compound, space group, theory, remark, result
CoHfP, "Pnma, orthorhombic", r2SCAN meta-GGA, -, maximum ρλ over the transport axes 207 ×10⁻¹⁶ Ω m²
Sn₃CuSr, "Cmcm, orthorhombic", r2SCAN meta-GGA, -, computed electronic band gap 0.00 eV
ErKP₂S₇, "P2₁/c, monoclinic", r²SCAN shifted to the HSE06 gap, 4f levels left out, direct optical absorption onset E_onset at 1 μm⁻¹ 3.84 eV; computed absorption onset relative to the band gap 0.10 eV; direct optical absorption onset E_onset at 10 μm⁻¹ 4.17 eV; direct contribution to the absorption coefficient at 589 nm 0.00 per μm; ideal solar conversion efficiency of a 0.5 micron thick PV cell without phonon-assisted absorption 0.2 %
SrBr₂·2H₂O, "C2/c, monoclinic", r2SCAN meta-GGA, -, electron density-of-states effective mass 0.35 m₀; conduction-band effective DOS at 300 K 5.2e+18 per cm³; splitting between the lowest and second-lowest conduction bands 1.56 eV; hole effective mass 3.6 m₀; mh* (DOS) 9.1 m₀; NV (300 K) 6.8e+20 per cm³
PtIr₂La₆, "P3̄1m, trigonal", r2SCAN meta-GGA, -, La 5d partial density of states at the Fermi level per eV per La atom 0.81; La 4f partial density of states at the Fermi level per eV per La atom 0.077; Ir 5d partial density of states at the Fermi level per eV per Ir atom 0.10; Pt 5d partial density of states at the Fermi level per eV per Pt atom 0.11
InK₂Rb₃Cl₆, "C2/m, monoclinic", r²SCAN+rVV10, -, mean Bader effective charge QB of Rb 0.85 e; mean Bader effective charge QB of K 0.85 e; mean Bader effective charge QB of In 0.77 e; mean Bader effective charge QB of Cl -0.84 e
Cu₂YBaO₅, "P4/mmm, tetragonal", r2SCAN meta-GGA, -, average volume per atom 12.4 A^3/atom
Sn₂PtPd₃La₂, "P3m1, trigonal", r2SCAN meta-GGA, -, mean Bader effective charge QB of La 1.61 e; mean Bader effective charge QB of Pd -0.78 e; mean Bader effective charge QB of Pt -1.27 e; mean Bader effective charge QB of Sn 0.19 e
Au₂Pd₅Cr, "I4/mmm, tetragonal", r2SCAN meta-GGA, -, Drude plasma energy ħΩ_p 5.31 eV; Fermi-surface rms average of vF 4.43 ×10⁵ m/s; resistivity–mean free path product (ρλ) 9.54 ×10⁻¹⁶ Ω m²; minimum plasma frequency 5.11 eV; Drude plasma energy (maximum over directions) 5.40 eV; best-axis ρλ 9.05 ×10⁻¹⁶ Ω m²
La6SbSe3S2, C2/m, r²SCAN+rVV10, -, Drude plasma energy ħΩ_p 3.51 eV; Fermi-surface rms average of vF 5.09 ×10⁵ m/s; resistivity–mean free path product (ρλ) 21.7 ×10⁻¹⁶ Ω m²; minimum plasma frequency 3.09 eV; Drude plasma energy (maximum over directions) 3.78 eV; best-axis ρλ 18.8 ×10⁻¹⁶ Ω m²
CeLi₂Cs₃Br₈, "P3̄m1, trigonal", r²SCAN+U, -, average volume of cesium atoms by Bader partitioning 42.8 Å3; average volume of lithium atoms by Bader partitioning 3.9 Å3; average volume of cerium atoms by Bader partitioning 20.5 Å3; average volume of bromine atoms by Bader partitioning 47.2 Å3
In₃MgBa₆, "P2₁/m, monoclinic", r2SCAN meta-GGA, -, principal EFG component Vzz at the Mg site 0.65 ×10²¹ V/m²; EFG asymmetry parameter η at the Mg site 0.70; Mg quadrupolar coupling constant CQ (absolute value) 3.11 MHz; Mg NQR frequency ν_NQR (highest line) 0.865 MHz